DFT results

a free-standing (001) film of 6 cation layers cut from polar orthorhombic (Pca21) HfO2, polar axis c, with 2 H2O taken up on each face per 26 Å² cell, faces named by its polarization as cut by r²SCAN+rVV10 (remark: not checked against measurements; the film left that phase as it relaxed, and what it became depends on the search) => mean bond length of O bound to 3 cations (at the polarization's negative face) 2.07 Å, mean Bader charge of O bound to 3 cations (at the polarization's negative face) -1.29 e